Calculated properties

Crystal & Space group & Case & Functional & Remark & Result \\
\hline
TaTiW4 & C2/m, No. 12 & +1.6% uniaxial strain along [010], other dimensions held & PBEsol & - & calculated band gap 0.0 eV \\
V10Os & C2/m, No. 12 & - & r2SCAN+rVV10 & - & volume 13 Å³ per atom \\
FeCo4Ni8 & C2/m, No. 12 & at 4 GPa & PBEsol & - & density of states within about 0.4 eV of the Fermi level 1.126 states/eV per atom; spin polarisation near the Fermi level -60.68 %; largest spin moment on one atom 2.615 μB \\
post-perovskite MgGeO3 & Cmcm & -0.5% biaxial strain in the (001) plane & r²SCAN & - & electron effective mass 0.31 electron masses \\
TiV3C3 & R3m, No. 160 & -3% biaxial strain in the (0001) plane & CHGNet 0.3.0 (machine-learned potential) & - & energy relative to the unstrained cell 18.77 meV/atom; mean in-plane stress, positive in tension -10.07 GPa \\
CoFe5 & Amm2, No. 38 & +0.8% uniaxial strain along [100] & PBEsol & doubtful & density of states within about 0.2 eV of the Fermi level 1.166 states/eV per atom; spin polarisation near the Fermi level 4.16 %; largest spin moment on one atom 0.919 μB; energy relative to the unstrained cell 0.956 meV/atom; uniaxial stress, positive in tension 3.798 GPa \\
SrHOCl & P63mc, No. 186 & +1.5% biaxial strain in the (11-20) plane & r²SCAN & - & energy relative to the unstrained cell 1.432 meV/atom; mean in-plane stress, positive in tension 0.979 GPa \\
LiSr2AgO4 & P4/mmm, No. 123 & - & vdW-DF2 & - & elastic constant C13 26.90 GPa; elastic constant C33 151.3 GPa; elastic constant C44 31.18 GPa; Poisson's ratio (Hill average) 0.297; longitudinal speed of sound in a polycrystal 5.223 km/s; transverse speed of sound in a polycrystal 2.809 km/s \\
KAgC2 & P42/mmc, No. 131 & - & r²SCAN & - & volume 25 Å³ per atom \\
Mg2Hf2Sc & I4/mmm, No. 139 & - & SevenNet-0 (machine-learned potential) & - & bulk modulus 69 GPa \\
TiV2Cr & Fm-3m, No. 225 & - & MACE-MPA-0 (machine-learned potential) & - & lowest optical phonon at the zone centre (negative if imaginary) 166.2 cm⁻¹ \\
Ge4Se5S & C2/m & - & PBEsol & - & mean distance from the Ge site to its 6 nearest neighbours 2.617 Å \\